DFT (PBE) gives Ge3SiO8 in C2 (+3% uniaxial strain along [100]) a longest O–X distance (X = first-shell neighbor) of 1.770 angstrom and an average lateral strain of -0.619 %.
DFT (PBEsol) predicts that yttrium orthoniobate (YNbO4) in Cmmm (at 4.5 GPa) has a longest O–X distance (X = first-shell neighbor) of 2.035 angstrom and a dilatation ΔV/V of -2.379 %.
DFT (PBEsol) gives barium metatitanate (BaTiO3) in Amm2 (+2.4% biaxial strain parallel to (001)) a longest O–X distance (X = first-shell neighbor) of 2.035 angstrom and a lattice strain Δd/d_0 of the (001) planes of -1.053 %.
DFT (PBEsol) predicts that zinc metasilicate (ZnSiO3) in Ibam (-0.5% strain applied along the [010] axis) has a longest O–X distance (X = first-shell neighbor) of 1.633 angstrom and an average lateral strain of 0.216 %.
DFT (PBEsol) predicts that AgZn2GaO4 in P2/m (at 2 GPa) has a longest O–X distance (X = first-shell neighbor) of 2.253 angstrom and a dilatation ΔV/V of -1.295 %.
DFT (PBE) gives CaSrTi2O6 in Pmm2 (-1.5% biaxial strain parallel to (001)) a longest O–X distance (X = first-shell neighbor) of 1.952 angstrom and a lattice strain Δd/d_0 of the (001) planes of 4.843 %.
DFT (PBEsol) gives HfTiV2O8 in Pm (+0.8% biaxial strain in the (010) plane) a longest O–X distance (X = first-shell neighbor) of 2.090 angstrom.
DFT (PBEsol) gives BST 50/50 (BaSrTi2O6) in Amm2 (-1.5% strain applied along the [001] axis) a longest O–X distance (X = first-shell neighbor) of 2.031 angstrom and an average lateral strain of 0.270 %.
r2SCAN meta-GGA gives KScHf2O6 in Amm2 a longest O–X distance (X = first-shell neighbor) of 2.230 angstrom.
DFT (PBEsol) gives zinc indate (ZnIn2O4) in Pnma (at 4.5 GPa) a longest O–X distance (X = first-shell neighbor) of 2.228 angstrom and a dilatation ΔV/V of -3.895 %.
r2SCAN meta-GGA predicts that diniobium pentoxide (Nb2O5) in Pmmn (+2.25% biaxial strain parallel to (010)) has a longest O–X distance (X = first-shell neighbor) of 2.167 angstrom and a lattice strain Δd/d_0 of the (010) planes of -1.771 %.
r2SCAN meta-GGA predicts that MgSc2GeO6 in P2_1/c (at 10 GPa) has a longest O–X distance (X = first-shell neighbor) of 2.303 angstrom and a dilatation ΔV/V of -4.765 %.
DFT (PBEsol) gives InNbO2Te2 in P2_1 (-1% strain applied along the [001] axis) a longest O–X distance (X = first-shell neighbor) of 1.970 angstrom and an average lateral strain of 0.208 %.
DFT (PBE) gives zirconium titanate (ZrTiO4) in P2_1/m (at 10 GPa) a longest O–X distance (X = first-shell neighbor) of 2.119 angstrom and a dilatation ΔV/V of -6.093 %.
DFT (PBE) predicts that TiVO4 in Cmmm has a longest O–X distance (X = first-shell neighbor) of 2.021 angstrom.
DFT (PBEsol) gives MgZnO2 in Pmn2_1 (+0.5% biaxial strain parallel to (001)) a longest O–X distance (X = first-shell neighbor) of 2.032 angstrom and a lattice strain Δd/d_0 of the (001) planes of -0.760 %.
DFT (PBEsol) predicts that TaNb3O8 in Cmmm (+1% biaxial strain in the (001) plane) has a longest O–X distance (X = first-shell neighbor) of 2.087 angstrom and a lattice strain Δd/d_0 of the (001) planes of -0.991 %.
DFT (PBEsol) predicts that Si2N2O in Cmc21 (-4.5% biaxial strain in the (010) plane) has a longest O–X distance (X = first-shell neighbor) of 1.620 angstrom and a lattice strain Δd/d_0 of the (010) planes of 1.778 %.
DFT (PBEsol) gives Ti2NbVO8 in Pmmm (-1% biaxial strain parallel to (100)) a longest O–X distance (X = first-shell neighbor) of 1.980 angstrom and a lattice strain Δd/d_0 of the (100) planes of 0.775 %.
DFT (PBEsol) predicts that LiTiWO5 in Amm2 (-0.75% strain applied along the [001] axis) has a longest O–X distance (X = first-shell neighbor) of 2.133 angstrom and an average lateral strain of 0.224 %.
r2SCAN meta-GGA gives polar orthorhombic zirconium(IV) oxide (+2% biaxial strain parallel to (001)) a longest O–X distance (X = first-shell neighbor) of 2.352 angstrom and a lattice strain Δd/d_0 of the (001) planes of -1.077 %.
PBE+D3(BJ) gives chromic anhydride (CrO3) in Ama2 (-0.75% strain applied along the [001] axis) a longest O–X distance (X = first-shell neighbor) of 1.756 angstrom and an average lateral strain of 0.160 %.
r2SCAN meta-GGA gives SnGeSi2O8 in P1 (+0.75% strain applied along the [001] axis) a longest O–X distance (X = first-shell neighbor) of 1.955 angstrom.
r2SCAN meta-GGA gives wolframite-type magnesium wolframate (-3% biaxial strain parallel to (010)) a longest O–X distance (X = first-shell neighbor) of 2.134 angstrom and a lattice strain Δd/d_0 of the (010) planes of 2.763 %.
DFT (PBEsol) predicts that TaNbO5 in Pm (+2% biaxial strain parallel to (001)) has a longest O–X distance (X = first-shell neighbor) of 2.137 angstrom and a lattice strain Δd/d_0 of the (001) planes of -1.225 %.
DFT (PBE) gives AgCuO4 in Imma a longest O–X distance (X = first-shell neighbor) of 2.076 angstrom.
r2SCAN meta-GGA predicts that disodium carbonate (Na2CO3) in C2/m (-1.5% biaxial strain parallel to (001)) has a longest O–X distance (X = first-shell neighbor) of 1.287 angstrom.
DFT (PBEsol) gives B-type scandium sesquioxide (+4.5% strain applied along the [001] axis) a longest O–X distance (X = first-shell neighbor) of 2.586 angstrom and an average lateral strain of -1.001 %.
DFT (PBE) gives Ga2SiO5 in Pnnm (+1% biaxial strain parallel to (010)) a longest O–X distance (X = first-shell neighbor) of 1.916 angstrom and a lattice strain Δd/d_0 of the (010) planes of -0.819 %.
DFT (PBE) predicts that GaAlO3 in Cm (+0.5% biaxial strain in the (001) plane) has a longest O–X distance (X = first-shell neighbor) of 2.119 angstrom and a lattice strain Δd/d_0 of the (001) planes of -0.266 %.
DFT (PBEsol) gives HfVO4 in P2_1/c (+0.8% strain applied along the [010] axis) a longest O–X distance (X = first-shell neighbor) of 2.096 angstrom and an average lateral strain of -0.322 %.
DFT (PBEsol) predicts that monoclinic InGaO3 in C2/m (+1.6% biaxial strain in the (001) plane) has a longest O–X distance (X = first-shell neighbor) of 1.888 angstrom and a lattice strain Δd/d_0 of the (001) planes of -1.065 %.